{"formula": "Ni7Ga2O10", "sg": "Cm", "xc": "r2SCAN+U", "E_f [eV atom⁻¹]": -1.46}
{"formula": "Co3FeNb2O9", "sg": "P-3", "xc": "r2SCAN+rVV10", "E_f [eV atom⁻¹]": -2.02}
{"formula": "TlGeAsO6", "sg": "P321", "xc": "r2SCAN+rVV10", "E_f [eV atom⁻¹]": -1.39}
{"formula": "Nb5Re3", "sg": "Im-3m", "xc": "DFT-r2SCAN", "E_f [eV atom⁻¹]": -0.31}
{"formula": "S4O11", "sg": "P2_1", "xc": "DFT-r2SCAN", "E_f [eV atom⁻¹]": -1.09}
{"formula": "LaCuOSe", "sg": "P4/nmm", "xc": "DFT-r2SCAN", "E_f [eV atom⁻¹]": -2.22}
{"formula": "LaLuTiO5", "sg": "P2_1/c", "xc": "DFT-HSE06", "E_f [eV atom⁻¹]": -3.48}
{"formula": "Li4MgIn2GeTe4Se4", "sg": "P-42m", "xc": "r2SCAN+rVV10", "E_f [eV atom⁻¹]": -0.86}
{"formula": "In18GeSb6S35", "sg": "Pm", "xc": "HSEsol", "E_f [eV atom⁻¹]": -0.53}
{"formula": "Cd4ZnBe3S8", "sg": "P1", "xc": "r2SCAN+rVV10", "E_f [eV atom⁻¹]": -0.95}
{"formula": "Li3Ni6Cu3Si4", "sg": "F-43m", "xc": "DFT-r2SCAN", "E_f [eV atom⁻¹]": -0.37}
{"formula": "Sn3As2O", "sg": "Cm", "xc": "DFT-r2SCAN", "E_f [eV atom⁻¹]": -0.32}
{"formula": "PtZn3", "sg": "Pm-3m", "xc": "DFT-r2SCAN", "E_f [eV atom⁻¹]": -0.40}
{"formula": "(NH4)3CuAl4(NH3)F16", "sg": "P1", "xc": "DFT-r2SCAN", "E_f [eV atom⁻¹]": -2.09}
{"formula": "HgTe", "sg": "Pmma", "xc": "DFT-r2SCAN", "E_f [eV atom⁻¹]": -0.13, "lab value": "HgTe (F-43m): formation enthalpy = -33.9 kJ/mol (298 K)"}
{"formula": "Sc6Nb2C7", "sg": "C2", "xc": "DFT-r2SCAN", "E_f [eV atom⁻¹]": -0.51}